[DFT-HSE06] Ba₂Au₄InSi₃ (space group P4̄m2): volume per atom = 22.4 A^3/atom
[M06-SX] Mg2Hg4Se4TeS (space group Cm): theoretical minimum vertical band gap = 1.076 eV, harmonic mean of the directional hole effective masses = 0.244 m_0